DFT results

When Pt4PdCo7 [P-1] is calculated with EAM (force field) (remark: without LO-TO splitting), the highest zone-center phonon is 267 cm⁻¹.
When Ag3 Zn1 [Pm-3m, #221] is calculated with PET-OMAD-S (machine-learned potential) (remark: without LO-TO splitting), the highest zone-center phonon is 181 cm⁻¹.
We ran vdW-DF-cx on BaCu2S2 [I4/mmm] (+1.5% uniaxial strain along [110]) (remark: without LO-TO splitting) and found that its highest zone-center phonon is 295 cm⁻¹.
We ran PET-OMAD-S (machine-learned potential) on Br3 Pb1 Tl1 [Pm-3m, #221] (remark: without LO-TO splitting) and found that its highest zone-center phonon is 113 cm⁻¹.
We ran MACE-MPA-0 (machine-learned potential) on Ba2 Cd4 Ge1 O14 Si3 [Pm, #6] (remark: without LO-TO splitting) and found that its highest zone-center phonon is 927 cm⁻¹.
We ran PET-OMat-S (machine-learned potential) on Al3 Cu1 Ir1 Pt1 [Pmm2, #25] (remark: without LO-TO splitting) and found that its highest zone-center phonon is 403 cm⁻¹.
We ran DFT-PBEsol on Cs1 H2 O8 P2 Sc1 [P21/c, #14] (uniaxially strained by +3% along [100]) (remark: without LO-TO splitting) and found that its highest zone-center phonon is 3381 cm⁻¹.
We ran SevenNet-l3i5+D3(BJ) (machine-learned potential) on Ga4Al3SbAs6 [R3m] (remark: without LO-TO splitting) and found that its highest zone-center phonon is 373 cm⁻¹.
We ran DFT-PBEsol on K1 Na1 Po1 [P4/nmm, #129] (remark: without LO-TO splitting) and found that its highest zone-center phonon is 177 cm⁻¹.
We ran DFT-r2SCAN on Ni3 Pt1 V2 [P4/mmm, #123] (remark: without LO-TO splitting) and found that its highest zone-center phonon is 288 cm⁻¹.
When 4H-germanium (strained +4.5% in shear between [0001] and [11-20]) is calculated with DFT-PBEsol (remark: without LO-TO splitting), the highest zone-center phonon is 287 cm⁻¹. In experiments on unstrained Ge (diamond, Fd-3m), the highest zone-centre phonon is 300.6 cm⁻¹ (Raman).
When F6 Rb1 Re1 [Fm-3m, #225] is calculated with DFT-PBEsol (remark: without LO-TO splitting), the highest zone-center phonon is 676 cm⁻¹.